Calculated properties

r2SCAN gives boron dissolved at low concentration in eta-Ta2N3 a heat of solution of B on N's site of 1.95 eV, a heat of solution of B on N's site at saturation of 3.69 eV and a change of volume by one atom of B on N's site of 6.2 Å³.
r2SCAN+rVV10 gives AlSc2Si [Amm2] a calculated band gap of 0.00 eV.
r2SCAN gives AuRh24Co23As24 [Pm] a formation energy of -0.23 eV/atom.
r2SCAN+rVV10 gives MoCd3Hg8Te12 (011) [P1] a surface energy of 0.33 J/m2.